DFT results

SiMe2(NMe2)2 adsorbed on bare TiN(111), ending in Ti, associative (non-dissociative) adsorption at 1.08 nm⁻² by r2SCAN+rVV10 (remark: the slab's magnetism is unchecked; the slab's magnetism is probably much exaggerated; at best metastable, as a reacted form is lower in r2SCAN+rVV10) -> shortest C_ads–Ti_surf bond distance 2.57 Å, shortest N_ads–Ti_surf bond distance 2.37 Å, shortest H_ads–Ti_surf bond distance 2.20 Å, largest Δd(Si-N) on adsorption 0.076 Å, largest Δd(C-N) on adsorption 0.044 Å, largest Δd(C-H) on adsorption 0.027 Å